First-principles data

C8H8O3S (space group P21/c) / r2SCAN+rVV10 / electron effective mass at 5° from the a axis: 2.9 m_0 / me* at 5° from the ab-plane normal: 20 m_0 / electron mass parallel to the b-axis: 25 m_0